DFT results

crystal  symmetry  system  method  result
(1 0 0)-oriented TaNb6Mo2 surface  C2/m, no. 12  19.5 Å thin film  HSE  work function φ 3.74 eV
SrRuZnP  P4/nmm, no. 129  -  PET-OMat-S (machine-learned potential)  B0 48 GPa
Co2Ni2Cu  -  (10-10) film, about 8 Å thick (on the ordered crystal's own axes)  r²SCAN  work function φ 4.30 eV
(11-20)-oriented KScSe2 surface  R-3m, no. 166  9.9 Å thin film  TASK  calculated bandgap 2.22 eV